Calculated properties

| formula | symmetry | case | method | remark | result |
|---|---|---|---|---|---|
| In3Mn3V2O14 | P31m, trigonal | - | PBE+U | - | lattice parameter a 9.520 Å; c-axis lattice parameter 3.973 Å |
| VCoSi | F-43m, cubic | (001) plane strained biaxially by +3% | GW (G₀W₀@PBE) | - | calculated bandgap 0.69 eV |
| ordered W0.75Mo0.25C | Imm2, orthorhombic | uniaxial strain ε = -0.75% along [100] | PBEsol | - | mean atomic volume 10.2 Å³ per atom |
| MnFeB8 | P2/m | - | PBE | - | lattice parameter a 4.559 Å; b-axis lattice constant 2.983 Å; c-axis lattice parameter 5.307 Å; ρ_calc 4.539 g/cm^3; mean nearest-neighbour distance 1.768 Å; lattice angle β of the conventional cell 90.07 degrees |
| β-Si3N4 | P63/m, hexagonal | - | PBEsol+D3 | doubtful: it includes the strain energy of another functional's geometry | energy relative to the P31c phase -2.72 meV/atom |
| La2Mn2N3Cl3 | P-6m2 | - | PET-OMat-S (machine-learned potential) | without LO-TO splitting | ω_max(Γ) 557 cm⁻¹ |
| HfGe2SiO8 | Imm2, orthorhombic | under 4 GPa pressure | r²SCAN | - | conduction-band effective mass 0.34 m_0 |
| Hf3Al3C5 | P63/mmc, hexagonal | (0001) plane strained biaxially by +0.5% | PBE | - | electronic DOS in a window of about ±0.4 eV centered on the Fermi energy 0.084 states/eV per atom; total energy per atom referenced to zero strain 0.912 meV/atom; half-trace of the in-plane stress tensor (compression negative) 2.464 GPa |
| MgGeO2 | P4mm, tetragonal | under 1.5 GPa pressure | GLLB-SC | - | m_h* (harmonic average over directions) 1.747 m_0 |
| HfVO4 | P4/mmm, tetragonal | under 9 GPa pressure | PBEsol | - | volumetric change -3.068 % |
| ordered Cd0.5Hg0.5Te | P3m1, trigonal | P3m1 ordering, 50% unlike pairs | PBE | - | lattice parameter a 4.692 Å; c-axis lattice parameter 30.75 Å; ρ_calc 6.438 g/cm^3; mean nearest-neighbour distance 2.874 Å |
| ScTaB2 | Pmn21, orthorhombic | (010) plane strained biaxially by -0.75% | PBEsol | - | largest Ta–ligand distance in the first coordination shell 2.594 Å; strain along the (010) plane normal 0.403 % |
| V4MoN5 | R-3m, rhombohedral | - | GFN1-xTB (tight binding) | doubtful: it relaxed to a cell whose proportions differ from the given one's by over 8% | VRH shear modulus G 33.71 GPa; VRH Young's modulus 95.21 GPa; C11 242.0 GPa; C12 222.0 GPa; C13 108.9 GPa; C33 276.7 GPa |
| Ru2CoNiSi8 | R3m, rhombohedral | - | MACE-MPA-0 (machine-learned potential) | - | bulk modulus K 166 GPa |
| Mg10TlGa | C2 | - | LAK | - | electronic DOS in a window of about ±0.4 eV centered on the Fermi energy 0.338 states/eV per atom |
| Zr3Si3N8 | R3, rhombohedral | (0001) plane strained biaxially by -3% | HSE06@PBE | - | calculated bandgap 4.02 eV |
| ZnSiO3 | Pnma, orthorhombic | - | rigid-ion Morse (force field) | without LO-TO splitting | ω_max(Γ) 938 cm⁻¹ |
| rock-salt ScSe | Fm-3m, cubic | - | PW91 | - | electronic DOS in a window of about ±0.2 eV centered on the Fermi energy 0.650 states/eV per atom; mean magnitude of the group velocity on the Fermi surface 6.195 10⁵ m/s |
| ZnSnN2 | R3m | +1% biaxial strain in the (0001) plane | PBEsol | - | mean atomic volume 13.7 Å³ per atom |
| ordered AlTe0.25Se0.25S0.5 | P3m1, trigonal | - | PET-OMAD-S+D3(BJ) (machine-learned potential) | - | lowest q = 0 optical phonon frequency ν_opt (minus sign if imaginary) 28.62 cm⁻¹ |
| PHF2 | P212121, orthorhombic | - | PET-OMat-S+D3(BJ) (machine-learned potential) | - | mean atomic volume 12.9 Å³ per atom |
| Sr3TiRu2O9 | Cmmm, orthorhombic | - | SevenNet-0 (machine-learned potential) | - | VRH shear modulus G 63.33 GPa; VRH Young's modulus 167.7 GPa; ν (Hill average) 0.324; longitudinal wave speed c_L in a polycrystal 6.459 km s⁻¹; isotropic aggregate V_S 3.296 km s⁻¹; Θ_D (elastic) 474.1 K |
| Re2FeB2 | P4/mbm | - | SevenNet-0 (machine-learned potential) | doubtful: it relaxed to a cell whose proportions differ from the given one's by over 8% | bulk modulus K 546 GPa |
| ordered Zr0.75Ti0.25S2 | - | free-standing 2D crystal, in the unit cell of HfZr3S8 | PBE | - | calculated bandgap 0.87 eV |